First-principles data

Zr(NEtMe)4 adsorbed on Si(100)-(2×1), with one OH and one H on each dimer, and every OH on the same side of the row, 0.42 intact molecules per nm² / r²SCAN+rVV10 (remark: not checked against measurements; at best metastable, as a reacted form is lower in r2SCAN+rVV10) / adsorption energy, defined as E(adsorbate/surface) − E(surface) − E(free adsorbate) -1.10 eV
TaCl5 adsorbed on amorphous SiO2 with 4.1 Si-CH3 per nm², coverage 0.69 per nm², intact / ωB97M-V//r²SCAN+rVV10 (remark: not checked against measurements; one small patch, and a learned potential made the glass) / adsorption energy, defined as E(adsorbate/surface) − E(surface) − E(free adsorbate) -0.67 eV
CHF3(ads) on surface-fluorinated monoclinic-phase HfO2(-111) with 18.3 F per 100 Å², 0.76 intact molecules per nm² / rev-vdW-DF2//r²SCAN+rVV10 (remark: not checked against measurements; the surface is metastable, as it has a lower form) / adsorption energy, defined as E(adsorbate/surface) − E(surface) − E(free adsorbate) -0.23 eV
BF3 adsorbed on Mo(110) / RPBE//rev-vdW-DF2 (remark: the same calculation in rev-vdW-DF2 missed its lab check) / energy of adsorption (negative = exothermic) 0.05 eV / ΔE_f (vs. HF(g), BH3(g), H2(g)) -3.74 eV
OH adsorbed on hydroxylated monoclinic ZrO2(-111), with 4.5 bridging OH per nm², 0.75 intact molecules per nm² / r²SCAN+rVV10 (remark: not checked against measurements) / adsorption energy, defined as E(adsorbate/surface) − E(surface) − E(free adsorbate) -1.64 eV
cyclo-C(CHCH3)CHCHCHCH adsorbed on Ru(10-11) / RPBE//rev-vdW-DF2 (remark: the same calculation in rev-vdW-DF2 missed its lab check) / energy of adsorption (negative = exothermic) -1.92 eV / formation energy relative to CH4(g) and H2(g) 7.11 eV
atomic Cl adsorbed on Si-terminated C54-TiSi2(111) precovered with 8.8 Br per nm², in-plane cell area 1.36 nm² / RPBE//rev-vdW-DF2 (remark: the same calculation in rev-vdW-DF2 missed its lab check on clean surfaces; the surface itself rearranges; an adsorbed state may be short-lived; the layer has a lower arrangement that the search missed; the search may have missed a lower arrangement of the layer; may include a further rebuilding of the surface; the layer is metastable) / energy of adsorption (negative = exothermic) -2.25 eV / adsorption energy penalty vs. the clean surface (positive = weaker binding) 0.61 eV
W(NtBu)2(NMe2)2 adsorbed on bare Ge(100), with buckled dimers (p(2×2)), 0.39 intact molecules per nm² / RPBE-D3//r²SCAN+rVV10 (remark: the same calculation in r2SCAN+rVV10 missed its lab check) / adsorption energy, defined as E(adsorbate/surface) − E(surface) − E(free adsorbate) -1.65 eV
O2 on clean α-Al2O3(0001), 0.73 intact molecules per nm² / RPBE-D3//r²SCAN+rVV10 (remark: not checked against measurements) / adsorption energy, defined as E(adsorbate/surface) − E(surface) − E(free adsorbate) -0.19 eV
HCN adsorbed on Al-terminated RuAl(100) / optB88-vdW//rev-vdW-DF2 (remark: the same calculation in rev-vdW-DF2 missed its lab check) / energy of adsorption (negative = exothermic) -1.50 eV / ΔE_f (vs. CH4(g), NH3(g), H2(g)) 1.59 eV
MgCp2 adsorbed on fluorinated wurtzite ZnO(10-10), with 11.9 F per nm², 0.75 intact molecules per nm² / r²SCAN+rVV10 (remark: not checked against measurements; partly dissociated, with a bond stretched by over 18%; the gap nearly closes, so it's sensitive to the cell and method; the surface is metastable, as it has a lower form; a bond of the surface opens) / adsorption energy, defined as E(adsorbate/surface) − E(surface) − E(free adsorbate) -1.70 eV
Ir(hfac)(CO)2 adsorbed on Ir(211), hfac: hexafluoroacetylacetonate / optB88-vdW//rev-vdW-DF2 (remark: the same calculation in rev-vdW-DF2 missed its lab check; some starts fell apart, so it may be short-lived) / energy of adsorption (negative = exothermic) -4.12 eV / formation energy (reference states: Ir(s), CH4(g), H2O(g), HF(g), H2(g)) 9.48 eV
CO_ads on rhodium (111) / optB88-vdW//rev-vdW-DF2 (remark: the same calculation in rev-vdW-DF2 missed its lab check) / energy of adsorption (negative = exothermic) -2.00 eV / ΔE_f (vs. CH4(g), H2O(g), H2(g)) 0.63 eV